Relaxed structures from a DFT study of Hg on Al's site in Al2O3 (R-3c)

They can include metastable forms and reference structures, such as a clean host or a free molecule. Learned potentials proposed many of the starting structures, and made any amorphous part.

A periodic cell (Al75HgO114, net moment 1 μB), relaxed in HSE06:
190
Lattice="4.7596 10.9917 -4.3321 7.1393 -9.6178 -4.3321 -11.8989 -1.374 -4.3321" pbc="T T T"
Al -0.001 0.006 -11.066
Al -0.002 -2.746 -10.59
Al -2.378 1.329 -10.592
Al 2.378 1.374 -10.592
O -3.102 -5.387 -9.759
O -0.919 -4.122 -9.752
O -3.102 -2.863 -9.751
O -3.307 -0.028 -9.751
O -0.722 1.252 -9.75
O 1.651 2.858 -9.753
O -3.266 5.08 -9.803
O 1.64 -2.86 -9.734
O -0.728 -1.263 -9.746
O 4.035 -1.247 -9.716
O 1.46 -0.003 -9.748
O 6.23 0.044 -9.691
O 4.027 1.27 -9.744
O -3.106 2.746 -9.735
O -0.931 4.117 -9.745
Hg -2.39 6.86 -9.092
Al -4.749 -5.489 -8.918
Al 0.005 -5.493 -8.909
Al -2.375 -1.383 -8.905
Al 2.383 -1.372 -8.9
Al 7.139 -1.367 -8.9
Al -4.767 2.733 -8.917
Al 0.001 2.742 -8.907
Al 4.756 2.747 -8.906
Al -4.762 -8.247 -8.432
Al -2.365 -4.124 -8.437
Al 2.385 -4.116 -8.418
Al -4.755 -0.003 -8.432
Al 0.003 -0.003 -8.424
Al 4.763 0 -8.407
Al 9.518 -0.002 -8.422
Al -2.402 4.054 -8.436
Al 2.38 4.119 -8.431
Al -4.807 8.291 -8.415
O -3.838 -9.611 -7.579
O -6.412 -8.37 -7.591
O -1.647 -8.351 -7.59
O -4.022 -6.766 -7.588
O 0.731 -6.754 -7.592
O -6.223 -5.498 -7.551
O -1.449 -5.496 -7.588
O 3.305 -5.491 -7.584
O -4.008 -4.24 -7.618
O 0.731 -4.232 -7.585
O 5.488 -4.234 -7.574
O -6.409 -2.639 -7.552
O -1.642 -2.636 -7.588
O 3.108 -2.635 -7.572
O 7.871 -2.636 -7.574
O -3.828 -1.369 -7.584
O 0.926 -1.374 -7.579
O 5.684 -1.375 -7.567
O 10.442 -1.376 -7.585
O -6.409 -0.099 -7.587
O -1.647 -0.114 -7.581
O 3.108 -0.111 -7.572
O 7.873 -0.117 -7.573
O -4.038 1.474 -7.573
O 0.73 1.483 -7.585
O 5.481 1.488 -7.571
O 10.249 1.48 -7.58
O -6.221 2.748 -7.589
O -1.453 2.726 -7.581
O 3.297 2.747 -7.589
O 8.057 2.731 -7.595
O -4.042 3.993 -7.572
O 0.733 4.005 -7.583
O 5.479 4.002 -7.591
O -6.412 5.606 -7.584
O 3.106 5.606 -7.59
O 0.935 6.867 -7.574
O -6.431 8.14 -7.579
O -4.029 9.747 -7.574
O -1.653 5.511 -7.496
O -3.918 6.934 -7.49
O -1.529 8.209 -7.403
Al -7.177 -6.922 -6.763
Al -4.712 -2.74 -6.756
Al -2.36 -6.875 -6.744
Al 2.38 -6.865 -6.75
Al 0.005 -2.749 -6.743
Al 4.76 -2.749 -6.733
Al 9.522 -2.748 -6.745
Al -7.145 1.399 -6.743
Al -2.384 1.367 -6.737
Al 2.378 1.375 -6.745
Al 7.134 1.368 -6.743
Al -4.772 5.479 -6.719
Al 0.028 5.486 -6.717
Al 4.74 5.478 -6.746
Al -2.368 9.649 -6.706
Al -4.721 -5.548 -6.294
Al 0 -5.495 -6.266
Al 4.759 -5.498 -6.26
Al -2.356 -1.36 -6.256
Al 2.379 -1.372 -6.255
Al 7.143 -1.376 -6.254
Al -7.113 -1.302 -6.294
Al -4.756 2.742 -6.261
Al -0.002 2.742 -6.26
Al 4.756 2.745 -6.263
Al -9.519 2.752 -6.265
Al 7.08 6.834 -6.286
Al 2.383 6.877 -6.259
Al 2.389 -9.611 -6.248
Al -2.36 6.902 -6.25
O -5.232 -3.995 -5.461
O -8.187 -2.518 -5.468
O 4.041 -9.728 -5.413
O 1.648 -8.128 -5.419
O 6.402 -8.121 -5.419
O -0.916 -6.874 -5.424
O 3.836 -6.876 -5.43
O -3.085 -5.621 -5.427
O 1.644 -5.611 -5.437
O 6.409 -5.601 -5.411
O -0.723 -4.009 -5.419
O 4.035 -4.01 -5.412
O 1.464 -2.751 -5.409
O -3.25 -2.712 -5.405
O 6.215 -2.747 -5.406
O -10.298 -1.453 -5.408
O -5.488 -1.489 -5.401
O -0.713 -1.482 -5.418
O 4.03 -1.491 -5.407
O -7.868 0.148 -5.427
O -3.105 0.118 -5.415
O 1.647 0.115 -5.421
O 6.404 0.103 -5.408
O -10.445 1.382 -5.42
O -5.68 1.377 -5.417
O -0.923 1.372 -5.415
O 3.834 1.38 -5.426
O -7.866 2.65 -5.424
O -3.105 2.64 -5.417
O 1.648 2.637 -5.419
O 6.405 2.623 -5.418
O -5.485 4.232 -5.416
O -0.718 4.224 -5.404
O 4.014 4.225 -5.425
O -3.303 5.508 -5.409
O 1.465 5.497 -5.415
O 6.175 5.465 -5.429
O -0.717 6.745 -5.386
O 4.029 6.759 -5.419
O 1.65 8.359 -5.415
O 6.423 8.361 -5.411
O 3.837 9.617 -5.418
Al 4.754 -8.242 -4.576
Al -2.376 -4.12 -4.58
Al 2.382 -4.141 -4.588
Al -9.518 0.017 -4.578
Al -4.755 0.009 -4.567
Al 0.003 0.006 -4.575
Al 4.746 0.003 -4.587
Al -2.379 4.129 -4.577
Al 2.376 4.123 -4.576
Al 4.759 8.241 -4.575
Al 2.367 -6.891 -4.113
Al 4.762 -2.751 -4.083
Al -0.001 -2.748 -4.099
Al -7.134 1.38 -4.097
Al -2.377 1.381 -4.092
Al 2.373 1.388 -4.106
Al -0.002 5.501 -4.082
Al 4.755 5.493 -4.1
Al -4.731 -2.716 -4.047
O 3.084 -5.414 -3.309
O 0.912 -4.129 -3.254
O 0.721 -1.258 -3.256
O 3.295 0.023 -3.29
O -4.027 1.271 -3.252
O 0.725 1.269 -3.256
O -1.649 2.865 -3.25
O 3.105 2.868 -3.256
O 0.922 4.126 -3.25
O 3.109 5.386 -3.257
O -1.644 -2.858 -3.245
O 3.116 -2.864 -3.222
O -4.007 -1.234 -3.241
O -6.21 0.017 -3.243
O -1.455 0.006 -3.249
Al -2.368 -1.369 -2.402
Al 2.357 -1.346 -2.439
Al 0 2.754 -2.412
Al -0.02 0.015 -1.928

A periodic cell (Al75HgO114, charge -1), relaxed in HSE06:
190
Lattice="4.7596 10.9917 -4.3321 7.1393 -9.6178 -4.3321 -11.8989 -1.374 -4.3321" pbc="T T T"
O 0.817 -1.423 -11.795
Al 0.007 0.004 -11.052
Al 0 -2.748 -10.695
Al -2.379 1.371 -10.59
Al 2.382 1.373 -10.586
O 1.65 2.86 -9.75
O -0.906 4.112 -9.754
O -3.059 5.361 -9.757
O -5.12 6.99 -9.78
O -3.113 -5.389 -9.743
O -0.935 -4.119 -9.727
O -3.142 -2.867 -9.704
O 1.655 -2.873 -9.727
O -0.719 -1.253 -9.727
O 4.025 -1.262 -9.744
O -3.299 -0.006 -9.744
O 1.469 0.032 -9.704
O 6.203 -0.002 -9.747
O -0.73 1.268 -9.743
O 4.033 1.263 -9.745
O -3.107 2.855 -9.747
Al -4.753 -5.494 -8.905
Al 0.001 -5.481 -8.911
Al -2.367 -1.382 -8.911
Al 2.367 -1.381 -8.911
Al 7.139 -1.37 -8.901
Al -4.762 2.745 -8.901
Al -0.001 2.74 -8.905
Al 4.749 2.748 -8.904
Al -2.376 6.882 -8.911
Al -4.759 -8.241 -8.427
Al -2.373 -4.118 -8.422
Al 2.373 -4.119 -8.422
Al -4.75 -0.005 -8.424
Al 0.001 -0.008 -8.422
Al 4.752 -0.006 -8.424
Al 9.516 0.005 -8.388
Al -2.377 4.12 -8.427
Al 2.368 4.104 -8.441
Al -4.753 8.244 -8.388
O -3.835 -9.607 -7.577
O -1.65 -8.351 -7.583
O -6.41 -8.35 -7.586
O -4.029 -6.759 -7.588
O 0.725 -6.754 -7.573
O -6.205 -5.497 -7.586
O -1.458 -5.494 -7.574
O 3.304 -5.49 -7.574
O -4.026 -4.238 -7.574
O 0.727 -4.235 -7.566
O 5.488 -4.232 -7.588
O -6.391 -2.634 -7.594
O -1.65 -2.635 -7.566
O 3.108 -2.639 -7.574
O 7.858 -2.641 -7.577
O -3.831 -1.373 -7.573
O 0.924 -1.376 -7.566
O 5.677 -1.376 -7.583
O -6.403 -0.11 -7.58
O -1.648 -0.112 -7.574
O 3.108 -0.118 -7.573
O 7.848 -0.108 -7.576
O -4.027 1.482 -7.583
O 0.723 1.483 -7.574
O 5.487 1.478 -7.58
O 10.235 1.511 -7.562
O -6.21 2.728 -7.576
O -1.459 2.746 -7.588
O 3.295 2.73 -7.594
O 8.052 2.761 -7.571
O -4.021 4.002 -7.577
O 0.722 4 -7.586
O 5.485 3.994 -7.587
O -1.646 5.603 -7.586
O 3.086 5.579 -7.634
O -3.808 6.868 -7.562
O 0.913 6.862 -7.583
O -1.635 8.133 -7.571
O -4.017 9.745 -7.576
O 10.343 -1.33 -7.463
O -6.399 5.499 -7.463
Al -7.114 -6.878 -6.739
Al -2.38 -6.869 -6.746
Al 2.377 -6.861 -6.741
Al -4.749 -2.75 -6.741
Al 0 -2.748 -6.734
Al 4.759 -2.75 -6.746
Al 9.512 -2.745 -6.72
Al -7.142 1.374 -6.737
Al -2.378 1.374 -6.746
Al 2.373 1.366 -6.741
Al 7.142 1.376 -6.737
Al 4.724 5.432 -6.738
Al -4.759 5.487 -6.72
Al -0.019 5.478 -6.739
Al -2.378 9.614 -6.737
Al 2.338 -9.598 -6.255
Al -4.757 -5.496 -6.262
Al -0.002 -5.497 -6.257
Al 4.758 -5.494 -6.262
Al -2.379 -1.372 -6.257
Al 2.382 -1.376 -6.257
Al 7.139 -1.373 -6.254
Al -7.101 -1.348 -6.255
Al -9.517 2.749 -6.258
Al -4.76 2.746 -6.254
Al -0.001 2.745 -6.262
Al 4.764 2.701 -6.255
Al 2.313 6.842 -6.276
Al 7.197 6.825 -6.276
Al -2.382 6.87 -6.258
O 3.926 -9.678 -5.403
O 1.628 -8.113 -5.419
O 6.405 -8.078 -5.425
O -0.927 -6.876 -5.424
O 3.829 -6.862 -5.415
O -3.115 -5.612 -5.428
O 1.648 -5.596 -5.404
O 6.411 -5.589 -5.422
O -5.477 -4.008 -5.415
O -0.725 -4.009 -5.404
O 4.038 -4.014 -5.428
O -3.29 -2.751 -5.404
O -7.964 -2.683 -5.403
O 1.455 -2.746 -5.404
O 6.218 -2.75 -5.418
O -10.243 -1.488 -5.411
O -5.459 -1.476 -5.419
O -0.729 -1.49 -5.404
O 4.038 -1.487 -5.424
O -7.862 0.124 -5.415
O -3.111 0.118 -5.424
O 1.643 0.103 -5.404
O 6.409 0.112 -5.413
O 3.832 1.344 -5.419
O -10.438 1.377 -5.415
O -5.681 1.372 -5.413
O -0.922 1.381 -5.428
O -7.864 2.64 -5.412
O -3.107 2.637 -5.418
O 1.648 2.624 -5.415
O 6.419 2.624 -5.415
O 4.039 4.116 -5.403
O -5.465 4.207 -5.371
O -0.745 4.224 -5.422
O -3.295 5.494 -5.411
O 1.414 5.464 -5.425
O 6.214 5.492 -5.411
O 3.855 6.434 -5.448
O -0.733 6.759 -5.415
O 1.65 8.36 -5.411
Hg 4.76 8.243 -5.034
Al 4.748 -8.247 -4.579
Al -2.376 -4.139 -4.577
Al 2.393 -4.111 -4.577
Al -9.515 -0.002 -4.569
Al -4.753 0.009 -4.572
Al -0.016 0.005 -4.577
Al 4.765 -0.01 -4.572
Al -2.385 4.126 -4.573
Al 2.389 4.113 -4.579
Al 2.375 -6.87 -4.095
Al -4.757 -2.744 -4.095
Al 0 -2.748 -4.078
Al 4.781 -2.75 -4.109
Al -7.14 1.384 -4.092
Al -2.389 1.393 -4.109
Al 2.382 1.369 -4.095
Al -0.002 5.494 -4.095
Al 4.757 5.49 -4.056
O 3.12 -5.389 -3.251
O 3.144 -2.866 -3.302
O -4.043 -1.252 -3.255
O -1.47 0.033 -3.302
O 3.318 0.005 -3.255
O -4.042 1.277 -3.262
O 0.728 1.274 -3.251
O -1.656 2.87 -3.254
O 0.917 4.119 -3.254
O 0.915 -4.122 -3.209
O -1.647 -2.854 -3.209
O 0.733 -1.269 -3.209
O -6.222 0.005 -3.248
O 3.102 2.844 -3.239
O 3.093 5.36 -3.23
Al 2.453 -1.374 -2.406
Al -2.416 -1.312 -2.406
Al -0.005 2.773 -2.407
Al 0.01 0.072 -1.944
O -1.114 -1.06 -1.115

A periodic cell (Al75HgO114, charge -2, net moment 1 μB), relaxed in HSE06:
190
Lattice="4.7596 10.9917 -4.3321 7.1393 -9.6178 -4.3321 -11.8989 -1.374 -4.3321" pbc="T T T"
Al -0.008 -0.002 -11.076
Al -0.015 -2.739 -10.583
Al -2.38 1.356 -10.583
Al 2.379 1.368 -10.592
O -3.114 -5.395 -9.758
O -0.911 -4.161 -9.806
O -3.098 -2.873 -9.778
O 1.644 -2.856 -9.752
O -0.722 -1.247 -9.778
O -3.318 -0.002 -9.778
O 1.47 0.001 -9.758
O 6.216 0.006 -9.752
O -0.7 1.291 -9.806
O 4.031 1.265 -9.751
O -3.108 2.851 -9.752
O 4.03 -1.251 -9.749
O 1.656 2.835 -9.743
O -0.929 4.118 -9.746
O -3.143 5.353 -9.735
Al -4.758 -5.5 -8.899
Al -0.001 -5.488 -8.912
Al 2.383 -1.371 -8.899
Al 7.139 -1.371 -8.906
Al -4.763 2.749 -8.899
Al -0.006 2.743 -8.912
Al 4.758 2.746 -8.904
Al -2.447 6.844 -8.9
Al -2.38 -1.374 -8.773
Al -4.76 -8.247 -8.421
Al -2.38 -4.127 -8.45
Al 2.378 -4.112 -8.414
Al -4.764 0.003 -8.45
Al 0.005 0.003 -8.45
Al 4.763 0.001 -8.421
Al 9.519 0 -8.441
Al -2.387 4.115 -8.414
Al 2.372 4.095 -8.426
Al -4.773 8.256 -8.419
O -1.56 -2.711 -7.735
O -3.947 -1.416 -7.735
O -1.632 0.004 -7.735
O -3.831 -9.622 -7.593
O -6.413 -8.36 -7.591
O -1.657 -8.355 -7.58
O -4.035 -6.774 -7.58
O 0.723 -6.751 -7.575
O -6.224 -5.518 -7.592
O -1.464 -5.507 -7.586
O 3.304 -5.468 -7.553
O -4.051 -4.266 -7.614
O 0.734 -4.242 -7.586
O 5.503 -4.221 -7.58
O -6.421 -2.636 -7.586
O 3.132 -2.631 -7.592
O 7.873 -2.635 -7.591
O 0.961 -1.376 -7.614
O 5.687 -1.374 -7.591
O 10.443 -1.374 -7.603
O -6.417 -0.101 -7.586
O 3.125 -0.107 -7.58
O 7.868 -0.113 -7.603
O -4.048 1.519 -7.614
O 0.742 1.486 -7.586
O 5.49 1.493 -7.593
O 10.247 1.487 -7.603
O 3.305 2.742 -7.58
O 8.061 2.743 -7.591
O -6.229 2.759 -7.58
O -1.452 2.757 -7.586
O -4.046 4.028 -7.592
O 0.726 4.002 -7.575
O 5.485 4.011 -7.577
O -6.412 5.612 -7.591
O -1.675 5.595 -7.553
O 3.107 5.586 -7.582
O -3.855 6.876 -7.58
O -6.414 8.136 -7.591
O -1.675 8.126 -7.568
O -4.028 9.733 -7.577
O 0.905 6.835 -7.511
Al -4.731 -2.73 -6.779
Al -0.029 -2.732 -6.779
Al -2.378 1.341 -6.779
Al -7.135 -6.882 -6.731
Al -2.39 -6.873 -6.736
Al 2.372 -6.85 -6.72
Al 4.769 -2.738 -6.731
Al 9.522 -2.74 -6.744
Al -7.136 1.385 -6.736
Al 2.388 1.366 -6.736
Al 7.145 1.368 -6.744
Al -4.772 5.499 -6.731
Al -0.013 5.479 -6.72
Al 4.755 5.493 -6.734
Al -2.38 9.623 -6.734
Al 2.385 -9.605 -6.257
Al 0 -5.489 -6.264
Al 4.771 -5.5 -6.254
Al -7.133 -1.377 -6.264
Al 7.155 -1.365 -6.251
Al -0.005 2.744 -6.264
Al 4.766 2.75 -6.26
Al -9.524 2.752 -6.26
Al -2.382 6.882 -6.254
Al 2.366 6.868 -6.257
Al 7.131 6.862 -6.254
Al -4.776 -5.472 -6.24
Al 2.368 -1.401 -6.24
Al -4.73 2.751 -6.24
Hg -2.38 -1.374 -5.662
O 6.371 0.122 -5.474
O 4.036 -9.731 -5.424
O 1.644 -8.136 -5.397
O 6.417 -8.134 -5.42
O -0.917 -6.877 -5.416
O 3.843 -6.864 -5.402
O -3.111 -5.681 -5.405
O 1.653 -5.631 -5.405
O 6.421 -5.612 -5.417
O -5.651 -4.081 -5.423
O -0.716 -4.017 -5.416
O 4.075 -4.024 -5.403
O -3.564 -3.168 -5.395
O 1.601 -2.853 -5.423
O -8.083 -2.738 -5.405
O 6.224 -2.744 -5.42
O -10.248 -1.477 -5.397
O -5.5 -1.493 -5.416
O -0.233 -1.503 -5.395
O 4.038 -1.49 -5.414
O -7.877 0.111 -5.416
O 1.716 0.146 -5.405
O -3.341 0.549 -5.395
O -10.439 1.372 -5.419
O -5.744 1.413 -5.405
O -0.922 1.388 -5.416
O 3.857 1.39 -5.411
O -7.891 2.645 -5.411
O 1.655 2.645 -5.416
O 6.404 2.647 -5.426
O -3.088 2.813 -5.423
O -5.487 4.242 -5.414
O -0.709 4.247 -5.405
O 4.028 4.232 -5.419
O -3.312 5.541 -5.403
O 1.465 5.492 -5.397
O 6.208 5.489 -5.417
O -0.737 6.76 -5.402
O 4.027 6.754 -5.42
O 6.413 8.348 -5.402
O 1.65 8.36 -5.424
O 3.834 9.614 -5.424
Al 4.763 -8.245 -4.574
Al -2.369 -4.184 -4.567
Al 2.436 -4.167 -4.568
Al -9.52 0.003 -4.572
Al -4.818 0.022 -4.567
Al 0.048 0.04 -4.567
Al 4.767 -0.003 -4.58
Al 2.383 4.121 -4.572
Al -2.368 4.193 -4.568
Al 4.757 8.242 -4.574
Al 2.376 -6.887 -4.087
Al -4.809 -2.827 -4.102
Al 0.094 -2.752 -4.102
Al 4.77 -2.751 -4.082
Al -7.158 1.394 -4.094
Al 2.407 1.381 -4.094
Al -2.423 1.457 -4.102
Al 0.017 5.502 -4.087
Al 4.757 5.498 -4.089
O -1.63 -2.878 -3.259
O -4.057 -1.271 -3.259
O -1.451 0.027 -3.259
O 3.102 5.382 -3.261
O 3.113 -5.403 -3.248
O 0.94 -4.14 -3.236
O 3.132 -2.875 -3.22
O 0.768 -1.26 -3.179
O -6.235 0.012 -3.25
O 3.311 0.002 -3.243
O -4.052 1.295 -3.179
O 0.748 1.272 -3.25
O -1.644 2.884 -3.236
O 3.112 2.865 -3.248
O 0.924 4.118 -3.245
Al -2.38 -1.374 -2.447
Al 2.401 -1.377 -2.388
Al 0.005 2.746 -2.402
Al 0.009 -0.011 -1.925
